| Formula | Symmetry | Case | Functional | Result |
|---|---|---|---|---|
| IrSi3Y | I4mm | substitutional Ge on the Si site (5-fold site), 1 in every 15 substituted | HSE06 hybrid DFT | substitution energy 0.31 eV |
| CsGaP | Immm | - | r2SCAN meta-GGA | unit cell dimension a 3.846 Å; unit cell dimension b 9.637 Å; length of lattice vector c 10.71 Å |
| AlCaInS4 | Cmcm | neutral H at an interstitial site, calculated in a cell of 28 atoms | r2SCAN meta-GGA | maximum host-atom displacement 0.746 Å |
| Mo2Ta | Fd-3m | - | DFT (PBEsol) | ΔE_f 0.05 eV per atom |